First-principles data

* one In atom on free-standing monolayer 1H-MoSe2 with two Se vacancies, one in each face and as close as they can be: r2SCAN+rVV10 (remark: this method missed its lab check) binding energy (at its deepest site, against the free atom, positive if bound) 2.46 eV, energy relative to bulk In (at its deepest site) 0.18 eV, energy relative to an adatom on the pristine sheet (at its deepest site) -1.26 eV
* zincblende cadmium(II) sulfide (F-43m), Zr_Cd defect, with the pure elements as reservoirs: r2SCAN with HSE06 band edges (remark: not checked against measurements) formation energy with Fermi level in mid gap -2.26 eV, most stable charge with Fermi level in mid gap 2 e
* baddeleyite-type hafnium dioxide, Rh_i defect, net spin 1 μB at charge +4 and 0 μB at charge +3: HISS (remark: an unsure charge correction; the host itself traps this carrier about as well; this method missed its lab check) transition level above valence band (+4/+3) 0.48 eV, transition level below conduction band (+4/+3) 6.10 eV
* the gas-phase dissociative electron attachment e⁻ + ScH(OMe)2 → ScH(OMe) + OCH3⁻: B2GP-PLYP-D3(BJ)//ωB97X-D3(BJ) (remark: not checked against measurements) thermochemical threshold energy at 0 K 3.65 eV
* a free-standing (110) film of 8 cation layers cut from cubic (fluorite, Fm-3m) CeO2, at -2% biaxial strain, bare: one-shot HSE06 on r2SCAN+rVV10 orbitals and geometries (remark: not checked against measurements) surface energy (mean of both faces, relative to the equally strained crystal) 1.1 J/m², energy relative to the bulk cubic (fluorite, Fm-3m) phase without strain 371.1 meV per cation, energy of the equally strained crystal that it was cut from relative to the bulk cubic (fluorite, Fm-3m) phase without strain 12.1 meV per cation
* clean Mo(110), band of the symmetric N-H stretch of NH2 bonded to two Mo (one mode per cell) at the reacting site after the step NH3 → NH2* + H* (NH3 dissociates at a bond to H), 1.1 nm² cell: PBEsol (remark: not checked against measurements; the product may have lower forms) infrared intensity (per cell, field normal to the surface) 1.4 km/mol
* gas-phase reaction [Zr(OH)4]2 → 2 Zr(OH)4: a collision-limit estimate on CCSD(T)//PBE0-D3(BJ) (remark: not checked against measurements) log10 of an upper bound on the high-pressure rate constant in s⁻¹ (200 °C) 5.7, log10 of an upper bound on the high-pressure rate constant in s⁻¹ (300 °C) 8.5, log10 of an upper bound on the high-pressure rate constant in s⁻¹ (400 °C) 10.5
* bare Si(100), with buckled dimers (p(2×2)), P atom (bonded to 2 Si of the surface) of reacted PCl3 (split into P (on Si) and 3 × Cl (on Si)), coverage 0.85 per nm²: r2SCAN+rVV10 (remark: other products may be lower) shortest bond length P-Si (to the surface) 2.13 Å, longest bond length P-Si (to the surface) 2.21 Å, height above the adsorbate-free surface's top heavy atom 1.1 Å
* a-Al2O3 with a surface OH coverage of 7.2 per nm², reaction TiCl4 → TiCl3* + Cl*, 1.11 nm² cell: optB88-vdW//r2SCAN+rVV10 (remark: not checked against measurements; one patch of a glass that a learned potential made; other bonds change too; the slab has a lower form) reaction energy (from the separated reactants to the adsorbed products) -1.28 eV
* Ca2Zn3Sn6 (Cmcm), r2SCAN structure, axes c < a < b: PBEsol product ρλ of resistivity and mean free path (constant mean free path, along a) 27.1 ×10⁻¹⁶ Ω m², product ρλ of resistivity and mean free path (constant mean free path, along b) 46.8 ×10⁻¹⁶ Ω m², product ρλ of resistivity and mean free path (constant mean free path, along c) 26.1 ×10⁻¹⁶ Ω m², product ρλ of resistivity and mean free path (constant mean free path, from the conductivity's mean over directions) 31.1 ×10⁻¹⁶ Ω m²
* *CNH → *NH + *C on δ-Ni2Si(100) (Ni-terminated, cell axes b < a < c): rev-vdW-DF2 (remark: not checked against measurements) reaction energy (each species adsorbed separately) 0.78 eV
* oxygen vacancy near the a-Al2O3/a-InGa3Zn2O8 interface, 2.6 Å into the amorphous InGa3Zn2O8 from interface 1, total charge 0, reaction: the O vacancy + H2 → 2 H on its cations: HISS + transition-state theory with a kT/h prefactor (remark: one path at one site in one model; not checked against measurements) log10 of the zero-point-corrected forward rate per second (at 125 °C) -0.4, log10 of the zero-point-corrected forward rate per second (at 400 °C) 5.2, log10 of the zero-point-corrected reverse rate per second (at 125 °C) -4.4, log10 of the zero-point-corrected reverse rate per second (at 400 °C) 2.9
* V_O in amorphous In-Ga-Zn-O (In:Ga:Zn = 10:1:1 at. ratio), 177-atom sample no. 2: HISS (remark: a learned potential made the glass; not checked against measurements; the highest saddle's energy is only estimated) long-range migration barrier from the deepest site (charge +2) 1.41 eV
* dried amorphous SiO2, with strained, exposed Si and 1.4 free OH per nm², O atom (bonded to C, and to Si of the surface) of intact adsorbed benzaldehyde, coverage 0.69 per nm²: PBEsol ΔSCF on r2SCAN+rVV10 geometries (remark: its lab check passed, but had no case like this; one small patch, and a learned potential made the glass; the surface is metastable, as it has a lower form; at best metastable, as a reacted form is lower) core-level O 1s binding energy (from the vacuum level of the adsorbate-free surface, calibrated to one measured line) 539.36 eV, core-level O 1s binding-energy shift (relative to the substrate's own line) 1.18 eV
* clean W(110), one impact of a neutral 25 eV F atom, incident along the normal, aimed at a point 0.1 Å from the highest W atom, on a line that passes 0.10 Å from W at the top and 1.48 Å from W 2.1 Å below the top, slab at 0 K, at the moment of the greatest force on the projectile: r2SCAN molecular dynamics (remark: the pseudopotentials make the closest collision's repulsion too high; one trajectory, not a mean) force on the projectile 144.0 eV/Å, distance from the projectile to the nearest W atom 1.18 Å, depth of the projectile (below the host's highest atom, negative above it) -1.17 Å, kinetic energy of the projectile 0.16 eV
* gas-phase reaction Rh(hfac)(chd) + H2 → RhH(chd) + Hhfac, chd: 1,3-cyclohexadiene, hfac: hexafluoroacetylacetonato: CCSD(T)//PBE0-D3(BJ) (remark: not checked against measurements; the saddle lies below the separated products; oxidative addition wasn't searched) activation enthalpy at 298 K (one step, from separated reactants) 111.7 kJ/mol